DFT results

Sn5S6 (space group C2/m) by BEEF-vdW -> mean atomic volume 28.0 Å^3/atom
Mg2PdPt3Zr2 (space group Imm2, no. 44) by GGA-PBEsol -> mean atomic volume 17.5 Å^3/atom
Ca3La2 (space group R-3m, no. 166) by GGA-PBEsol -> mean atomic volume 37.9 Å^3/atom
Mg2O6PSb (space group Cmcm, no. 63) by r²SCAN -> mean atomic volume 12.1 Å^3/atom
Ag2Se3Si (space group P2_1/c, no. 14) by PET-OMat-S (machine-learned potential) -> mean atomic volume 25.1 Å^3/atom
CuRb5Sb2 (space group R-3m, no. 166) by GGA-PBEsol -> mean atomic volume 38.8 Å^3/atom
AuCs2CuSe2 (space group C2/m, no. 12) by PET-OMAD-S (machine-learned potential) -> mean atomic volume 36.6 Å^3/atom
AsInSeZn (space group R3m, no. 160) by GGA-PBEsol -> mean atomic volume 25.5 Å^3/atom
Al2S3 (space group Cm, no. 8) by PET-MAD-S 1.6 (machine-learned potential) -> mean atomic volume 21.8 Å^3/atom
TiWCu (space group P4/nmm) by r²SCAN -> mean atomic volume 14.6 Å^3/atom
Br3IO2Y4 (space group Cm, no. 8) by r²SCAN+D3(BJ) -> mean atomic volume 26.5 Å^3/atom
CdCl6CsTl (space group P312, no. 149) by GGA-PBEsol -> mean atomic volume 33.9 Å^3/atom